Computed values

- ZrWN2 (P-6m2), (11-20) surface, 7.3 Å film: PET-OMAD-S (machine-learned potential) γ$_{surf}$ 1.0 J m-2
- hexagonal TaNbN$_2$ (P$\bar{6}$m2), (11$\bar{2}$0) surface, thickness t = 8.9 Å: DFT-LDA (remark: doubtful: it includes the strain energy of another functional's geometry) γ$_{surf}$ 3.6 J m-2